Calculated properties

MgScPt (space group Cmcm) was studied in PBEsol, where its volume per atom equals 18.3 A^3/atom.
Within r2SCAN, NaTaF6 (space group Fm-3m) is found to have a volume per atom of 18.2 A^3/atom.
CuZnIn2 (space group P63/mmc) was studied in HSE06, where its volume per atom equals 20.4 A^3/atom.
VWRhNi (space group Pmmm) was studied in mBEEF, where its volume per atom equals 13.0 A^3/atom.
Ti3GaC (space group Cmcm) was studied in HSE12, where its volume per atom equals 13.8 A^3/atom.
Within OFR2, Cd3SnSeTe3 (space group P4/mmm) is found to have a volume per atom of 27.0 A^3/atom.
Y2Se3 (space group C2/m) was studied in PBEsol, where its volume per atom equals 27.7 A^3/atom.
Mg2AgAlTe4 (space group I-42m) was studied in r2SCAN, where its volume per atom equals 32.2 A^3/atom.